SevenNet-0 (machine-learned potential) gives Ir$_{2}$NiCu in P$\bar{6}$m2, no. 187 a volume per atom of 13.1 Å3/atom.